Formula  Symmetry  Case  Theory  Result
SnSi2O6  #15  -  r²SCAN  ε(0) 7
Be2ZnBaO4  #190  -  r²SCAN  atomic volume 12 Å³/atom
Zn4KP3  #166  temperature: 300, doping: 20  r²SCAN  electron conductivity effective mass m*_c (n = 10²⁰ cm⁻³, T = 300 K) 0.36 m_e; n-type Fermi surface complexity factor N_v*K* at 10²⁰ cm⁻³ and 300 K 14.5; n-type PF_max (300 K, τ = 10 fs) 34.3 μW/(cm K²); best-axis power factor S²σ at optimal electron doping at room temperature for a relaxation time of 10 fs 50.1 μW/(cm K²); ratio of the maximum n-type power factor along the best axis to the worst-axis power factor at the same carrier concentration and 300 K 17.0; hole conductivity effective mass m*_c (p = 10²⁰ cm⁻³, T = 300 K) 0.56 m_e
Ga2BiSe4  #126  -  r²SCAN+rVV10, harmonic  lowest phonon frequency at cell-doubling wave vectors from r2SCAN (negative values denote imaginary modes) 21 cm^-1; highest optical phonon frequency at the Gamma point calculated with r2SCAN without LO/TO splitting 296 cm^-1; r2SCAN frequency of the lowest optical mode at Γ (negative values denote imaginary frequencies) 31 cm^-1; mean phonon wavenumber at the r²SCAN level 144 cm^-1; zero-point energy (ZPE) calculated with r2SCAN 26.8 meV per atom; top-to-bottom frequency ratio of the lowest-lying gap in the r2SCAN+vdW phonon spectrum (set to 1 in the absence of a gap) 1.049
ZnAg2Br2Cl2  #5  (22-1)-oriented surface  r²SCAN+rVV10  surface formation energy 0.3 J/m^2
V2O3F  #63  -  r²SCAN+U  atomic volume 11 Å³/atom
Al10Fe2La  #63  (021)-oriented surface  r²SCAN  surface formation energy 1.3 J/m^2
Pb9Cl2O8F16  #148  -  r²SCAN+rVV10  compression modulus 47 GPa
Ag2GeTeSe2  #44  -  r²SCAN  shear modulus 12 GPa; elastic modulus (E) 33 GPa
K2GeAs2  #72  -  r²SCAN+rVV10  ΔE_f -0.5 eV per atom
LaPaTe4  R-3m  -  r²SCANh  calculated bandgap energy 1.6 eV
Ti2SbP  P63/mmc  -  PBEsol  calculated density 5.91 g/cm³; formation energy ΔE_cp relative to the most competing phases -30 meV per atom; D(E_F) 0.33 per eV per atom